When Ba$_{4}$PtP in No. 10 (biaxially strained by -0.5% in the (010) plane) is calculated with HSE06, the wavenumber of the lowest-lying optical phonon at the Brillouin zone centre (negative if imaginary) is 47.00 cm-1. When CeNiO3 in R-3c is calculated with PET-OMat-S (machine-learned potential) (remark: not the ground state; without LO-TO splitting), the top zone-centre optical mode is 558 cm-1.